We ran r²SCAN on Ni2HfSn (P6_3/mmc) and found that its absolute value of eQV_zz/h at the hafnium nucleus is 1070 MHz, its highest NQR transition frequency for Hf is 229 MHz, its electric field gradient V_zz at Sn is 18.6 ×10²¹ V/m² and its asymmetry parameter of the electric field gradient at Sn is 0.00.
We ran r²SCAN on LaZn2Al3 (C2/m) and found that its reflectance at 450 nm is 65 %, its reflectance at 550 nm is 64 %, its reflectance at 633 nm is 65 % and its reflectance at 650 nm is 65 %.
When TbPt2Si (Pnma) is calculated with r²SCAN, the minimum platinum–silicon bond distance d_min is 2.47 Å and the minimum terbium–silicon bond distance d_min is 2.97 Å.
When dilead molybdate (Pb2MoO5) (C2/m) is calculated with r²SCAN, the O 2p orbital occupancy per atom is 4.8 and the O 2p-band center vs. VBM (occupied states) is -2.63 eV.
We ran HSE on MnVO(PO4) (P-1) and found that its magnitude of the largest Mn magnetic moment within atomic spheres is 4.09 Bohr magnetons and its magnitude of the largest V magnetic moment within atomic spheres is 1.53 Bohr magnetons.
When SrGe2B2O8 (Pnma) is calculated with r²SCAN, the hydrostatic pressure coefficient of the energy gap is 30.1 meV/GPa, the computed dE_g/d ln V is -2.75 eV, the computed direct-gap volume deformation potential a_V is -2.75 eV and the bulk modulus B is 91.3 GPa.
When Sc2Ni3Al9 (C2/c) is calculated with r²SCAN, the Bader partial charge averaged over Sc sites is 1.37 e, the Bader partial charge averaged over Ni sites is -3.58 e and the Bader partial charge averaged over Al sites is 0.89 e.
We ran r²SCAN on Ag3RuF7 (Cm) and found that its hydrostatic pressure coefficient of the energy gap is -3.4 meV/GPa, its computed dE_g/d ln V is 0.12 eV, its computed direct-gap volume deformation potential a_V is 0.12 eV and its bulk modulus B is 35.0 GPa.